First-principles data

DFT (PBEsol) gives tantalum on the tin site (Ta_Sn) in Pb2SnTiO6 [P4mm, tetragonal] (1/4 substitution) a computed largest eigenvalue gap in the neighborhood of the Fermi level of 2.342 eV and a computed HOMO-LUMO gap of 0.000 eV.
HSE06@PBE predicts that a neutral vacant sulfur site (Va_S) (site 3 of 6) in Cd5ZnS6 [P3m1, trigonal] (supercell of 48 atoms) has a computed largest eigenvalue gap in the neighborhood of the Fermi level of 1.795 eV and a computed HOMO-LUMO gap of 1.795 eV.
HSE06@PBE gives a neutral silicon-on-hafnium antisite defect (Si_Hf) (site 1 of 2) in Hf2SnSiO8 [Cmm2, orthorhombic] (supercell of 24 atoms) a computed largest eigenvalue gap in the neighborhood of the Fermi level of 4.083 eV and a computed HOMO-LUMO gap of 4.083 eV.
hybrid DFT (HSE06) predicts that a neutral Si-on-Sn antisite in SiSn [P3m1] (36-atom cell) has a computed largest eigenvalue gap in the neighborhood of the Fermi level of 0.747 eV and a computed HOMO-LUMO gap of 0.747 eV.
HSEsol predicts that a neutral copper-on-gallium antisite defect (Cu_Ga) (site 1 of 2) in Cu4InGa3O8 [C2/m, monoclinic] (supercell of 32 atoms) has a computed largest eigenvalue gap in the neighborhood of the Fermi level of 1.060 eV, a computed HOMO-LUMO gap of 0.563 eV and a largest single-site spin moment (m_max) of 0.966 μB.
hybrid DFT (HSE06) gives silicon on the arsenic site (Si_As) in InAl2P2As [P3m1, trigonal] (1/9 substitution) a computed largest eigenvalue gap in the neighborhood of the Fermi level of 1.806 eV, a computed HOMO-LUMO gap of 0.000 eV and a largest single-site spin moment (m_max) of 0.089 μB.
hybrid DFT (HSE06) predicts that Cd2HgS3 [P3m1, trigonal] has a computed largest eigenvalue gap in the neighborhood of the Fermi level of 1.323 eV and a computed HOMO-LUMO gap of 1.323 eV.
hybrid DFT (HSE06) gives MgPbC2N4 [C2/m] a computed largest eigenvalue gap in the neighborhood of the Fermi level of 1.713 eV and a computed HOMO-LUMO gap of 1.713 eV.